LAK on r2SCAN geometries gives an In atom (bonded to 6 O; 2.51 Å from the defect) at interstitial H (charge -1; as a hydroxyl; nearest metals In at 2.3 Å, In at 2.5 Å, Zn at 2.5 Å, In at 2.6 Å and In at 2.8 Å) in amorphous In-Ga-Zn oxide (In:Ga:Zn = 4:2:3) (remark: such values missed their lab check, which had only other elements; a learned potential made the glass; metals trap two of the electrons, and in HSE06 such forms are almost never as stable as charge +1; the sign means little, as η is near 1) a ¹¹⁵In quadrupolar coupling constant C_Q of 278 MHz.